Computed values

Calculations on K3TlCr2O8 [#164] with HSE06 hybrid DFT yield a theoretical electronic band gap of 3.49 eV.
Calculations on Ti6SnSb [#200] with r2SCAN meta-GGA yield a plasma frequency of 2.74 eV, a root mean square (RMS) electron velocity on the Fermi surface of 2.17 ×10⁵ m/s, a product of electrical resistivity ρ and carrier mean free path λ of 16.6 ×10⁻¹⁶ Ω m² and a transport spin polarization of 19 %.
Calculations on C4H8CrO5 [#15] with r2SCAN+U+rVV10 yield a ΔEf of -0.86 eV per atom.
Calculations on RbIn3Br6 [P21/c] with r2SCAN+rVV10 yield a mean Bader charge on rubidium atoms of 0.85 e, a mean Bader charge on indium atoms of 1.00 e and a mean Bader charge on bromine atoms of -0.64 e.
With r2SCAN meta-GGA, we obtain for La4AgGa2 [R-3m] a n(La 5d) per atom summed over filled states of 2.1, a DOS-weighted average of E − EF over occupied La 5d states of -1.46 eV, a n(La 4f) per atom summed over filled states of 0.1, a DOS-weighted average of E − EF over occupied La 4f states of -0.93 eV, a n(Ag 4d) per atom summed over filled states of 9.7 and a DOS-weighted average of E − EF over occupied Ag 4d states of -4.93 eV.
Calculations on Am(H2SO4)2(HSO4)2 [P-1] with r2SCAN+rVV10 yield a magnetic moment on the americium atom of 6.32 μB.
With r2SCAN meta-GGA, we obtain for Cs4YAc3O8 [#166] a me* (∥ ab) of 0.51 m_e and an effective electron mass in the c direction of 0.72 m_e.
Calculations on RbCrI3 [#15] with r2SCAN+U+rVV10 yield a theoretical minimum vertical gap between the valence and conduction bands of 1.11 eV and a theoretical SOC-corrected band gap of 0.99 eV.
With r2SCAN meta-GGA, we obtain for Ba2Sr3In2 [C2/m] a first-neighbor distance r(Sr–In) of 3.52 Å and a first-neighbor distance r(Ba–In) of 3.65 Å.
With r2SCAN meta-GGA, we obtain for HfCoPd2 [#123] a theoretical SOC-corrected band gap of 0.00 eV.
Calculations on Sr2Cu3Sn5 [#72] with r2SCAN meta-GGA yield a theoretical electronic band gap of 0.00 eV.
Calculations on RbNa2PuF6 [#146] with r2SCAN+U yield a magnetic moment on the plutonium atom of 4.37 μB.
With r2SCAN meta-GGA, we obtain for CsSbBrF3 [#2] a n(Cs 5p) per atom summed over filled states of 6.0, a centre of gravity of the occupied Cs 5p states with respect to the top of the valence band of -6.38 eV, a n(Sb 5s) per atom summed over filled states of 1.7, a centre of gravity of the occupied Sb 5s states with respect to the top of the valence band of -6.05 eV, a n(Sb 5p) per atom summed over filled states of 1.3 and a centre of gravity of the occupied Sb 5p states with respect to the top of the valence band of -3.89 eV.
With HSE06 hybrid DFT, we obtain for Bi(SO4)F [Pnma] a theoretical electronic band gap of 5.71 eV.
Calculations on Mg2TiIr3 [#65] with r2SCAN meta-GGA yield a ⟨ε2^inter⟩ (800–2500 nm) of 17.
Calculations on Ca6N3IF2 [#164] with r2SCAN shifted to the HSE06 gap + spin-orbit coupling yield an index of refraction at 589 nm for light polarized perpendicular to the c-axis of 2.23 and a refractive index n in the crystallographic c direction at λ = 589 nm of 2.27.
Calculations on MoSb4O12 [#139] with r2SCAN+U yield an average on-site plus induced spin moment μs per Mo of 2 μB.
Calculations on MgAuGa [Pnma] with r2SCAN meta-GGA yield an abs(CQ) for Ga of 18.0 MHz and a max. NQR freq. (Ga) of 9.66 MHz.
Calculations on Bi2Cu2ScO4Te2 [#139] with r2SCAN+rVV10 yield a theoretical SOC-corrected band gap of 0.00 eV.
Calculations on Y5Al [#12] with r2SCAN meta-GGA yield a net spin moment of 0.00 Bohr magnetons per atom.
Calculations on skutterudite Sn3Ir2Se3 with r2SCAN meta-GGA yield a bulk/shear modulus ratio of 1.71, a P-wave velocity VP of 4.58 km s⁻¹, a transverse sound velocity of 2.62 km s⁻¹, an average acoustic velocity of 2.91 km s⁻¹, a characteristic Debye temperature Θ of 305 K and a minimum lattice thermal conductivity of 0.68 W/m·K.
With r2SCAN meta-GGA, we obtain for Y3CoSn3 [#12] a volume dependence of the magnetic moment, ∂ln m/∂ln V of 0.79 and a bulk modulus B of 73.4 GPa.
Calculations on SrMg4Ir2 [#136] with r2SCAN meta-GGA yield a ⟨ε2^inter⟩ (800–2500 nm) of 29.
Calculations on MgTa5Ru6 [#71] with r2SCAN meta-GGA yield a Bader volume averaged over Mg sites of 4.9 Å^3, a Bader volume averaged over Ta sites of 13.5 Å^3 and a Bader volume averaged over Ru sites of 18.9 Å^3.
With HSE06 hybrid DFT, we obtain for Pd4Au5Bi [#12] a theoretical electronic band gap of 0.00 eV.
With r2SCAN+U, we obtain for K2V2O5 [#12] a V/N of 14.9 Å³ per atom.
Calculations on Co4Ni3 [Immm] with r2SCAN meta-GGA yield a net spin moment of 1.37 Bohr magnetons per atom.
With r2SCAN meta-GGA, we obtain for Hf2ZrGaN [#63] an imaginary dielectric function ε2 (interband only) at 3 eV of 12 and an imaginary dielectric function ε2 (interband only) at 5 eV of 7.3.
Calculations on Y2InNpO8 [#65] with r2SCAN meta-GGA yield a Bader volume averaged over Y sites of 12.6 Å^3, a Bader volume averaged over In sites of 13.0 Å^3, a Bader volume averaged over Np sites of 13.2 Å^3 and a Bader volume averaged over O sites of 15.0 Å^3.
Calculations on Na3Ca2SbO6 [#70] with HSE06 hybrid DFT yield a theoretical minimum vertical gap between the valence and conduction bands of 4.72 eV, a theoretical SOC-corrected band gap of 4.57 eV and a theoretical direct band gap with SOC of 4.72 eV.
Calculations on Tl2BeBr4 [#11] with r2SCAN+rVV10 shifted to the HSE06 gap yield a n∞ of 2.08, an optical permittivity ε_opt of 4.31, a refractive index at a wavelength of 589 nm of 2.15, a static electronic birefringence of 0.041, a double refraction for 589 nm light of 0.045 and a νd of 20.
Calculations on Mg6AgAu [#187] with r2SCAN meta-GGA yield an imaginary dielectric function ε2 (interband only) at 0.5 eV of 58, an imaginary dielectric function ε2 (interband only) at 0.75 eV of 43, an imaginary dielectric function ε2 (interband only) at 1 eV of 42, an imaginary dielectric function ε2 (interband only) at 1.25 eV of 37, an imaginary dielectric function ε2 (interband only) at 1.5 eV of 30 and an imaginary dielectric function ε2 (interband only) at 2 eV of 11.